r2SCAN gives RbNaAl2Si2 (P4mm) a formation energy per atom of -0.12 eV per atom.

vdW-DF2 predicts that Cd2Hg2ZnSe5 (Cm) has a formation energy per atom of -0.39 eV per atom.